| Formula | Case | Theory | Remark | IR intensity per cell with the field normal to the surface [km/mol] |
|---|---|---|---|---|
| low-cristobalite SiO2(101) (single-silanol coverage: 4.9 nm⁻²) | band of the O-H stretch of weakly hydrogen-bonded OH bonded to Si (the 2nd highest in wavenumber of 3 such; one mode per cell) at the reacting site after the step Zr-O-H* + HfCl4 → Zr-O-HfCl3* + HCl (earlier: ZrCl4 binds at O-H and loses Cl as HCl, then H2O replaces the grafted group's Cl with OH, releasing HCl (three times)), computational cell 1.6 nm² in area | rev-vdW-DF2 | not checked against measurements; the product may have lower forms | 180 |
| otherwise H-terminated Si(111) | band of the symmetric Si-H stretch of SiH3 bonded to Si (2 modes per cell) at the reacting site after the step Si2H6(g) → SiH3* + SiH3* (at two neighbouring top atoms (bare Si and bare Si)), computational cell 1.2 nm² in area | DFT-PBEsol | not checked against measurements; the product may have lower forms | 30 |
| β-Si3N4(0001) (NH2: 6.0 nm⁻², NH: 6.0 nm⁻²) | band of the antisymmetric N-H stretch of hydrogen-bonded NH2 bonded to Si (one mode per cell) at the reacting site after the step N-H* + RuCp2 → N-Ru(C5H5)* + CpH, computational cell 1.5 nm² in area | r2SCAN+rVV10 | not checked against measurements; the product may have lower forms | 18 |